1. monoclinic CdPb2S2Te (Cm, #8): MACE-MPA-0 (machine-learned potential) highest zone-centre vibration of the computed cell 231.9 cm⁻¹